DFT results

crystal	symmetry	theory	result
K4Li2TiGe4O13	P4nc, tetragonal	r²SCAN	germanium 4p occupation number per atom 1.0; centroid of the occupied Ge 4p PDOS (E_VBM = 0) -3.72 eV; oxygen 2p occupation number per atom 5.1; centroid of the occupied O 2p PDOS (E_VBM = 0) -1.86 eV
C3H3NO2S2	P21/c, monoclinic	r²SCAN+rVV10	nitrogen 2p occupation number per atom 1.9; centroid of the occupied N 2p PDOS (E_VBM = 0) -7.77 eV; sulfur 3p occupation number per atom 3.7; centroid of the occupied S 3p PDOS (E_VBM = 0) -3.15 eV
C16H6Cl2N4	P21/c	r²SCAN+rVV10	carbon 2p occupation number per atom 2.6; centroid of the occupied C 2p PDOS (E_VBM = 0) -5.26 eV; hydrogen 1s occupation number per atom 0.7; centroid of the occupied H 1s PDOS (E_VBM = 0) -5.95 eV; nitrogen 2p occupation number per atom 3.5; centroid of the occupied N 2p PDOS (E_VBM = 0) -4.22 eV
L12 Pt3Pb	Pm-3m	r²SCAN	platinum 5d occupation number per atom 9.1; occupied Pt 5d band center relative to the Fermi level -3.21 eV; lead 6s occupation number per atom 1.6; occupied Pb 6s band center relative to the Fermi level -9.25 eV; lead 6p occupation number per atom 2.3; occupied Pb 6p band center relative to the Fermi level -5.22 eV
K2AuAlCl6 (potassium gold aluminum chloride)	C2, monoclinic	r²SCAN+rVV10	potassium 3p occupation number per atom 6.0; centroid of the occupied K 3p PDOS (E_VBM = 0) -11.93 eV; gold 5d occupation number per atom 9.6; centroid of the occupied Au 5d PDOS (E_VBM = 0) -1.48 eV; aluminum 3p occupation number per atom 1.5; chlorine 3p occupation number per atom 5.5
La-Rh-Ga compound LaRhGa	Pnma, orthorhombic	r²SCAN	lanthanum 5d occupation number per atom 2.2; occupied La 5d band center relative to the Fermi level -2.36 eV; lanthanum 4f occupation number per atom 0.2; occupied La 4f band center relative to the Fermi level -1.77 eV; rhodium 4d occupation number per atom 8.3; occupied Rh 4d band center relative to the Fermi level -2.46 eV
HgP2 (mercury phosphide)	P-3m1, trigonal	r²SCAN+rVV10	mercury 5d occupation number per atom 10; centroid of the occupied Hg 5d PDOS (E_VBM = 0) -6.10 eV; phosphorus 3p occupation number per atom 3.3; centroid of the occupied P 3p PDOS (E_VBM = 0) -4.82 eV
TmWC2 (thulium tungsten carbide)	Pnma, orthorhombic	r²SCAN	thulium 5d occupation number per atom 2.1; tungsten 5d occupation number per atom 4.6; carbon 2p occupation number per atom 3.2; occupied C 2p band center relative to the Fermi level -3.74 eV
Ti2RhGe2	P4/mbm	r²SCAN	titanium 3d occupation number per atom 2.9; occupied Ti 3d band center relative to the Fermi level -1.96 eV; rhodium 4d occupation number per atom 8.3; occupied Rh 4d band center relative to the Fermi level -3.09 eV; germanium 4s occupation number per atom 1.3; occupied Ge 4s band center relative to the Fermi level -9.77 eV
Mg2Zr2CuAgAu2	P-4m2	r²SCAN	gold 5d occupation number per atom 9.6; occupied Au 5d band center relative to the Fermi level -5.26 eV
rubidium molybdenyl iodate (RbMoO3(IO3))	Pna21, orthorhombic	r²SCAN	oxygen 2p occupation number per atom 4.8; centroid of the occupied O 2p PDOS (E_VBM = 0) -2.22 eV
Zn2Ga3	P-3m1	r²SCAN	zinc 3d occupation number per atom 9.9; occupied Zn 3d band center relative to the Fermi level -7.83 eV; gallium 4s occupation number per atom 1.4; occupied Ga 4s band center relative to the Fermi level -5.85 eV; gallium 4p occupation number per atom 2.3; occupied Ga 4p band center relative to the Fermi level -3.76 eV
NiMo3S4 (nickel molybdenum sulfide)	P-1, triclinic	r²SCAN	nickel 3d occupation number per atom 8.7; occupied Ni 3d band center relative to the Fermi level -1.95 eV; molybdenum 4d occupation number per atom 5.2; occupied Mo 4d band center relative to the Fermi level -2.83 eV; sulfur 3p occupation number per atom 4.5; occupied S 3p band center relative to the Fermi level -4.43 eV
Nb-Ni-Al compound NbNi3Al2	P4/mmm, tetragonal	r²SCAN	niobium 4d occupation number per atom 4.3; occupied Nb 4d band center relative to the Fermi level -2.46 eV; nickel 3d occupation number per atom 8.9; occupied Ni 3d band center relative to the Fermi level -2.45 eV; aluminum 3p occupation number per atom 2.5; occupied Al 3p band center relative to the Fermi level -4.52 eV
Y-Ru-Ga compound Y2Ru3Ga	P63/mmc, hexagonal	r²SCAN	gallium 4p occupation number per atom 2.2; occupied Ga 4p band center relative to the Fermi level -3.05 eV
Rb2CoPt2Se4 (rubidium cobalt platinum selenide)	C2/m, monoclinic	r²SCAN+rVV10	selenium 4p occupation number per atom 4.6; centroid of the occupied Se 4p PDOS (E_VBM = 0) -3.69 eV
La2Fe14C (lanthanum iron carbide)	P42/mnm, tetragonal	r²SCAN	lanthanum 5d occupation number per atom 2.6; occupied La 5d band center relative to the Fermi level -2.21 eV; lanthanum 4f occupation number per atom 0.2; occupied La 4f band center relative to the Fermi level -1.53 eV; iron 3d occupation number per atom 6.7; occupied Fe 3d band center relative to the Fermi level -2.48 eV
CsMnP6O18	P-1, triclinic	r²SCAN+U	oxygen 2p occupation number per atom 4.9; centroid of the occupied O 2p PDOS (E_VBM = 0) -3.26 eV
La3GeS2	P-3m1, trigonal	r²SCAN+rVV10	lanthanum 5d occupation number per atom 2.0; lanthanum 4f occupation number per atom 0.2; occupied La 4f band center relative to the Fermi level -2.09 eV; germanium 4s occupation number per atom 1.3; occupied Ge 4s band center relative to the Fermi level -7.30 eV; germanium 4p occupation number per atom 3.0
Nb14WIr	Cmmm	r²SCAN	niobium 4d occupation number per atom 4.2; occupied Nb 4d band center relative to the Fermi level -1.78 eV; tungsten 5d occupation number per atom 5.0; occupied W 5d band center relative to the Fermi level -2.00 eV; iridium 5d occupation number per atom 7.8; occupied Ir 5d band center relative to the Fermi level -3.52 eV
Hf-Pd-In compound HfPd6In5	Cmmm, orthorhombic	r²SCAN	hafnium 5d occupation number per atom 2.8; occupied Hf 5d band center relative to the Fermi level -3.19 eV; palladium 4d occupation number per atom 9.3; occupied Pd 4d band center relative to the Fermi level -3.52 eV; indium 5s occupation number per atom 1.0; occupied In 5s band center relative to the Fermi level -6.72 eV
Ag-Au-Sn compound AgAu2Sn3	Pnma, orthorhombic	r²SCAN	silver 4d occupation number per atom 9.8; occupied Ag 4d band center relative to the Fermi level -5.26 eV; gold 5d occupation number per atom 9.6; occupied Au 5d band center relative to the Fermi level -5.04 eV; tin 5s occupation number per atom 1.7; occupied Sn 5s band center relative to the Fermi level -6.98 eV
NiRhIn2	P4/mmm	r²SCAN	nickel 3d occupation number per atom 9.0; occupied Ni 3d band center relative to the Fermi level -1.66 eV; rhodium 4d occupation number per atom 8.5; occupied Rh 4d band center relative to the Fermi level -2.57 eV; indium 5s occupation number per atom 1.0; occupied In 5s band center relative to the Fermi level -6.87 eV
Rb2Ni3F8 (rubidium nickel fluoride)	C2/m, monoclinic	r²SCAN+U	rubidium 4p occupation number per atom 6.0; centroid of the occupied Rb 4p PDOS (E_VBM = 0) -8.17 eV; nickel 3d occupation number per atom 8.1; centroid of the occupied Ni 3d PDOS (E_VBM = 0) -1.77 eV; fluorine 2p occupation number per atom 5.8; centroid of the occupied F 2p PDOS (E_VBM = 0) -2.88 eV
Sc3CoSi2	Pnma	r²SCAN	scandium 3d occupation number per atom 1.9; occupied Sc 3d band center relative to the Fermi level -1.90 eV; cobalt 3d occupation number per atom 7.9; occupied Co 3d band center relative to the Fermi level -1.94 eV; silicon 3p occupation number per atom 3.4; occupied Si 3p band center relative to the Fermi level -2.63 eV
La2CoSe	Cmcm	r²SCAN+rVV10	lanthanum 5d occupation number per atom 2.2; occupied La 5d band center relative to the Fermi level -2.24 eV; lanthanum 4f occupation number per atom 0.2; occupied La 4f band center relative to the Fermi level -1.94 eV; cobalt 3d occupation number per atom 7.8; occupied Co 3d band center relative to the Fermi level -2.03 eV
half-Heusler hafnium nickel tin	F-43m, cubic	r²SCAN	hafnium 5d occupation number per atom 3.1; centroid of the occupied Hf 5d PDOS (E_VBM = 0) -2.17 eV; nickel 3d occupation number per atom 8.8; centroid of the occupied Ni 3d PDOS (E_VBM = 0) -2.16 eV; tin 5s occupation number per atom 1.3; centroid of the occupied Sn 5s PDOS (E_VBM = 0) -7.86 eV
Na6UO6 (sodium uranium oxide)	R-3, rhombohedral	r²SCAN	uranium 6d occupation number per atom 1.8; centroid of the occupied U 6d PDOS (E_VBM = 0) -2.60 eV; uranium 5f occupation number per atom 2.5; centroid of the occupied U 5f PDOS (E_VBM = 0) -1.33 eV; oxygen 2p occupation number per atom 4.9; centroid of the occupied O 2p PDOS (E_VBM = 0) -1.36 eV
LaAs5 (lanthanum arsenide)	P21/m, monoclinic	r²SCAN	arsenic 4p occupation number per atom 3.3; centroid of the occupied As 4p PDOS (E_VBM = 0) -3.70 eV
Y5AlBi2	Pnma	r²SCAN+rVV10	bismuth 6p occupation number per atom 3.8; occupied Bi 6p band center relative to the Fermi level -2.95 eV
La3Ni8Au	R3m	r²SCAN	gold 5d occupation number per atom 9.6; occupied Au 5d band center relative to the Fermi level -4.75 eV
Hf-Zr-Ni-Sn compound Hf3Zr3NiSn2	P-62m, hexagonal	r²SCAN	hafnium 5d occupation number per atom 3.0; occupied Hf 5d band center relative to the Fermi level -1.68 eV; zirconium 4d occupation number per atom 3.1; occupied Zr 4d band center relative to the Fermi level -1.47 eV; nickel 3d occupation number per atom 8.7; occupied Ni 3d band center relative to the Fermi level -2.68 eV